Simulation summary

With r2SCAN on r2SCAN+rVV10 geometries, we obtain for an antipolar o-Hf0.5Zr0.5O2 (100) film (Pbca, freestanding, 6 cation layers thick) (Miller indices referred to a 10.0 × 5.2 × 5.1 Å cell, alternating Hf and Zr planes, 3 H2O adsorbed per 27 Å² cell on each surface) (remark: not checked against measurements) an energy relative to the bulk monoclinic (P21/c) phase and free H2O at 0 K of -91.5 meV per cation and an energy of the crystal that it was cut from relative to the bulk monoclinic (P21/c) phase of 40.9 meV per cation.
With PBEsol on r2SCAN+rVV10 geometries, we obtain for a freestanding (101)-oriented tetragonal HfO2 (P42/nmc) thin film with a thickness of 5 cation layers (Miller indices referred to a 3.6 × 3.6 × 5.2 Å cell, 2 H2O adsorbed per 45 Å² surface cell on each side) (remark: not checked against measurements; it may have no barrier to the lower form; only metastable) an energy relative to the bulk monoclinic (P21/c) phase and free H2O at 0 K of 187.3 meV per cation.
Calculations on an isolated slab with 8 metal-atom layers built from bulk non-polar Pbcn ZrO2 in the (101) orientation (Miller indices referred to a 5.0 × 5.6 × 5.2 Å cell, 3 H2O adsorbed per 41 Å² surface cell on each side) with one-shot HSE06 on r2SCAN+rVV10 orbitals and geometries (remark: not checked against measurements; the Pbcn crystal isn't quite a minimum) yield an energy relative to the bulk monoclinic (P21/c) phase and free H2O at 0 K of 103.1 meV per cation.